First-principles data

amorphous Al2O3/amorphous InGaZn4O7 heterostructure, Zn atom (bonded to 3 O at 1.97 to 2.09 Å and 1 C at 2.04 Å; bonded to the added C; 3.8 Å into the amorphous InGaZn4O7 from the interface) at C on O's site with added H (charge 0; spin moment 1 μB; 1.4 Å into the amorphous InGaZn4O7 from the interface) in a stack
functional: PBEsol ΔSCF on HSE06 geometries
remark: atoms' shifts narrowly missed their lab check; one small model of the interface; includes a wider rearrangement of the stack; a lower structure may be missing
initial-state Zn 2p binding energy shift relative to the same atom in the defect-free structure: 0.46 eV
final-state relaxation contribution to the Zn 2p BE shift vs. the same atom with no defect: -0.38 eV